Computed values

compound & symmetry & system & theory & remark & E_surf [J/m^2] \\
\hline
monoclinic SrYMgTaO₆ & Pc, monoclinic & (11-2) slab & DFT (r2SCAN) & - & 1.43 \\
PaIrSn & F-43m & (110) surface & DFT (r2SCAN) & - & 1.45 \\
Ta2ReCo & Fm-3m & (111) surface & DFT (r2SCAN) & - & 3.11 \\
orthorhombic Sc₂VO₅ & Cmc2₁, orthorhombic & (100) slab & r²SCAN+rVV10 & - & 1.05 \\
monoclinic CdAlSiP₃ & P2₁, monoclinic & (102) slab & r²SCAN+rVV10 & - & 0.90 \\
tetragonal CuMgHgAlTe₄ & I-4, tetragonal & (100) slab & DFT (r2SCAN) & - & 0.46 \\
NiCu17P9 & I-4m2 & (411) surface, no spin & DFT (r2SCAN) & - & 0.97 \\
tetragonal MgHg₃Te₄ & I-42m, tetragonal & (102) slab & r²SCAN+rVV10 & - & 0.31 \\
rhombohedral LaMg₃Sb₃ & R-3, rhombohedral & (10-11) slab & r²SCAN+rVV10 & - & 0.68 \\
monoclinic Na₂LaNdTe₄ & Cm, monoclinic & (010) slab & DFT (r2SCAN) & - & 0.60 \\
trigonal ThCu₂As₂ & P-3m1, trigonal & (01-12) slab & DFT (r2SCAN) & - & 0.67 \\
tetragonal CaY₆ZrCON₆ & P4/mmm, tetragonal & (001) slab & r²SCAN+rVV10 & - & 1.05 \\
ScGaO3 & P63cm & (21-30) surface & DFT (r2SCAN) & - & 1.29 \\
orthorhombic Ir₂Te₃Se₃ & Fdd2, orthorhombic & (103) slab & r²SCAN+rVV10 & may be polar & 0.75 \\
trigonal Sm₂O₃ (samarium sesquioxide) & P-3m1, trigonal & (01-11) slab & DFT (r2SCAN) & - & 0.97 \\
cubic LiPt₂Be & Fm-3m, cubic & (100) slab & DFT (r2SCAN) & - & 1.77 \\
Ti3O & P6/mmm & (20-21) surface & DFT (r2SCAN) & - & 2.33 \\
monoclinic Cd₂ZnBeTe₄ & Pc, monoclinic & (110) slab & DFT-PBEsol & - & 0.30 \\
monoclinic Ba₃Nb₂O₇(O₂) & Cm, monoclinic & (110) slab & DFT (r2SCAN) & - & 0.60 \\
Fe9Zn & R-3m & (01-18) surface & DFT (r2SCAN) & - & 2.32 \\
Bi4Cu8O4S7 & I-4m2 & (109) surface & r²SCAN+rVV10 & - & 0.73 \\
Ac3Co2Ni4B6C3 & I4/mmm & (114) surface, no spin & DFT-PBEsol & - & 1.40 \\
hexagonal Ti₃N & P6₃/mmc, hexagonal & (10-12) slab & DFT (r2SCAN) & - & 2.22 \\
orthorhombic Zr₃In & Pmma, orthorhombic & (001) slab & DFT (r2SCAN) & - & 1.27 \\